r²SCAN predicts that Y2Ni2Bi (Cmmm) has a density of 7.94 g/cm³, an energy above competing phases of 91 meV/atom, a cohesive energy of 4.54 eV/atom and a states at Fermi level of 0.54 per eV per atom.
r²SCAN gives MnAs4 (C2/m) a density of 5.54 g/cm³, an energy above competing phases of 76 meV/atom, a cohesive energy of 3.04 eV/atom and a states at Fermi level of 0.40 per eV per atom.